| Formula | Space group | Method | E_f [eV/atom] |
|---|---|---|---|
| trigonal Cl₆MgNaNp | P3̄1c | r2SCAN+U | -2.2 |
| monoclinic Cu₂Se₄Tl₂U | C2/m | r2SCAN+rVV10 | -0.8 |